Simulation summary

formula  case  functional  remark  BDE at 0 K [eV]
the gas-phase dissociation GaMe2(StBu) → GaMe2 + StBu  -  B2GP-PLYP-D3(BJ)//ωB97X-D3(BJ)  not checked against measurements  3.65
the gas-phase dissociation AlH(OEt) → AlH + OEt  -  CCSD(T)//ωB97X-D3(BJ)  not checked against measurements; a structure keeps a stray imaginary mode  3.44
gas-phase dissociation 2-C5F8 → CF3CFCCCF3 + F  parent molecule: octafluoro-2-pentyne  B2GP-PLYP-D3(BJ)//ωB97X-D3(BJ)  not checked against measurements  4.38
gas-phase SiO(OH)₂ fragmentation yielding SiO(OH) and OH  -  CCSD(T)//ωB97X-D3(BJ)  not checked against measurements  5.44
gas-phase dissociation AlMe(iPr) → AlMe + iPr  -  PBE0-D3(BJ)//ωB97X-D3(BJ)  not checked against measurements  1.47
the gas-phase dissociation GaBr → Ga + Br  -  CCSD(T)//ωB97X-D3(BJ)  not checked against measurements  4.11
MnO(OH)₂ → Mn(OH)₂ + O (gas phase)  -  r2SCAN-D4//ωB97X-D3(BJ)  not checked against measurements; the double hybrid and the other functionals disagree  3.97
gas-phase SnCl(OH)₂ fragmentation yielding SnCl(OH) and OH  -  ωB97M-V//ωB97X-D3(BJ)  not checked against measurements  1.75
gas-phase dissociation Co(allyl)(CO)2 → Co(allyl)(CO) + CO  -  B2GP-PLYP-D3(BJ)//ωB97X-D3(BJ)  not checked against measurements; the double hybrid and the other functionals disagree  2.81
gas-phase dissociation CH2NHMe → MeN=CH2 + H  parent molecule: methylaminomethyl radical  CCSD(T)//ωB97X-D3(BJ)  not checked against measurements  1.43
PbOF → PbF + O (gas phase)  -  r2SCAN-D4//ωB97X-D3(BJ)  not checked against measurements  2.90
TaO(OH) → Ta(OH) + O (gas phase)  -  ωB97M-V//ωB97X-D3(BJ)  not checked against measurements; spin-contaminated  7.99